VMo3Te2S6 (space group #6) (uniaxial strain ∥ [100]: +1.6%, transverse dimensions constant) was studied in r²SCAN+D3(BJ), where its ⟨dNN⟩ equals 2.440 Å, its distance from sulfur to the closest atom in its first coordination shell equals 2.319 Å and its largest S–ligand distance in the first coordination shell equals 2.589 Å.
Within DFT-r2SCAN, cubic VFeSb (remark: without LO-TO splitting) is found to have a highest-frequency Γ mode without LO–TO splitting of 280 cm-1.
Within DFT-PBEsol, NaBi3 (space group #221) is found to have an average volume per atom of 29.1 Å³/atom.
Within PBE+D3(BJ), In2PI (space group #156) (at 1.5 GPa) is found to have a D(E) averaged from about 0.4 eV below to about 0.4 eV above EF of 0.212 states/eV per atom.